K2P2S6 in Immm by r²SCAN+rVV10 => energy above the convex hull 0.0 meV/atom, atomisation energy per atom 3.54 eV atom⁻¹, ρ_calc 2.19 g/cm3
Sr2RuInN (strontium ruthenium indium nitride) in P4/mmm by DFT (r2SCAN) (remark: metallic, and in good metals electrons carry most of the heat) => bulk-to-shear modulus ratio 1.89, longitudinal wave velocity 4.47 km s⁻¹, transverse sound velocity 2.49 km s⁻¹, mean sound velocity vm 2.77 km s⁻¹, Debye temp. 290 K, amorphous limit of the lattice thermal conductivity 0.65 W/(m K)